compound & space group & case & functional & work function φ [eV] \\
\hline
(010)-oriented monoclinic AgGeSiP$_{3}$ surface & Cm, monoclinic & 5.6 Å thin film & DFT (PBEsol) & 5.25 \\
AlCl3 (aluminum chloride) & - & zinc atom occupying an aluminum lattice site in a sheet, 1-in-8 replacement & DFT (LDA) & 7.90 \\
Ir4CuAl5 & P4/mmm & (110) surface, 8.4 Å film & hybrid DFT (HSE06) & 5.09 \\
(110)-oriented cubic ZnNiRuSc surface & F-43m, cubic & 4.3 Å thin film & DFT (r2SCAN) & 3.46 \\
(001)-oriented monoclinic Mo$_{8}$WTa$_{2}$ surface & C2/m, monoclinic & 20.5 Å thin film & DFT (PBEsol) & 3.88 \\
(001)-oriented orthorhombic Cr$_{3}$C surface & Pnma, orthorhombic & 11.2 Å thin film & DFT (PBEsol) & 4.62 \\
(110)-oriented tetragonal Zn$_{4}$Pt$_{5}$Fe surface & P4/mmm, tetragonal & 7.9 Å thin film & r²SCAN+rVV10 & 4.84 \\
Ta4Mo3 & R-3m & (0001) surface, 19.6 Å film & HSE03 & 3.71 \\